First-principles data

At the DFT-r2SCAN level, Hf2ZrNbN in P4/mmm shows an orbital-resolved DOS at E$_F$ for Hf 5d (eV⁻¹ per Hf atom) of 0.44, an orbital-resolved DOS at E$_F$ for Zr 4d (eV⁻¹ per Zr atom) of 0.47, an orbital-resolved DOS at E$_F$ for Nb 4d (eV⁻¹ per Nb atom) of 0.85 and an orbital-resolved DOS at E$_F$ for N 2p (eV⁻¹ per N atom) of 0.026.
At the r²SCAN + SOC level, LaInO$_3$ (lanthanum indium oxide) in No. 167 shows a band gap E$_g$ including spin-orbit coupling (r2SCAN) of 3.61 eV.
According to DFT-r2SCAN, ScTa$_2$Pt$_9$ in No. 123 has a number of electrons in occupied 3d states per Sc atom of 1.8, an E$_F$-referenced center of mass of the occupied Sc 3d partial DOS of -4.09 eV, a number of electrons in occupied 5d states per Ta atom of 3.8, an E$_F$-referenced center of mass of the occupied Ta 5d partial DOS of -4.70 eV, a number of electrons in occupied 5d states per Pt atom of 8.9 and an E$_F$-referenced center of mass of the occupied Pt 5d partial DOS of -4.56 eV.
According to DFT-r2SCAN, Ba$_2$YGaO$_5$ in No. 14 has an E$_f$ of -3.0 eV/atom.
According to DFT-r2SCAN, monoclinic barium bismuth oxide in No. 12 has a single-crystal elastic constant C46 of -2.0 GPa.
At the DFT-r2SCAN level, Sc11Pd4Ag9 in Cmmm shows a Sc–Pd nearest-neighbor distance of 2.68 angstrom, a Pd–Ag nearest-neighbor distance of 2.85 angstrom and a Sc–Ag nearest-neighbor distance of 2.90 angstrom.
At the DFT-r2SCAN level, Na2Ca3US6 in C2/m shows a hole effective mass along the c axis of 4.2 m_0.
At the DFT-r2SCAN level, FePt$_2$Cu in No. 47 shows a small-sphere absorption in water over the 400–700 nm range of 11 μm²/μm³ and a small-sphere absorption in water over the 700–1350 nm range of 4.6 μm²/μm³.
At the DFT-r2SCAN level, K$_5$LaO$_4$ in No. 71 shows a calculated direct gap E$_g$^dir of 2.18 eV.
At the r²SCAN+rVV10 level, Sr$_2$CaSe$_3$ in No. 164 shows a hole effective mass in the ab plane of 0.81 m_0 and a hole effective mass along the c axis of 0.80 m_0.
At the r²SCAN+rVV10 level, Cs$_2$GeSe$_3$ in No. 12 shows an electron effective mass m* of 1.90 m_0.
According to DFT-r2SCAN, TlEuMo2O8 in P4/nnc has a magnitude of the spin contribution to the europium magnetic moment in the presence of SOC of 5.96 Bohr magnetons and a total m$_s$ (with SOC) of 5.98 μB per formula unit.
According to r²SCAN+U, In$_3$CrO$_6$ in No. 14 has a magnetic moment per atom of 0.0 μB per atom.
At the DFT-r2SCAN level, ZnAlF$_6$ in No. 148 shows a mean atoms-in-molecules (AIM) charge on Zn of 1.73 e, a mean atoms-in-molecules (AIM) charge on Al of 2.64 e and a mean atoms-in-molecules (AIM) charge on F of -0.73 e.
At the DFT-r2SCAN level, Nb$_{14}$ZnSn in No. 123 shows an intensity reflection coefficient at 450 nm of 54 %, an intensity reflection coefficient at 550 nm of 61 %, an intensity reflection coefficient at 633 nm of 65 % and an intensity reflection coefficient at 650 nm of 65 %.
At the DFT-r2SCAN level, olivine-type Mg$_2$GeS$_4$ shows a rate of change of the band gap with pressure of -3.8 meV/GPa, a calculated dE_g/d ln V of 0.22 eV, a calculated slope of the minimum direct gap vs. ln(V/V$_0$) of 0.34 eV and a bulk modulus B of 57.3 GPa.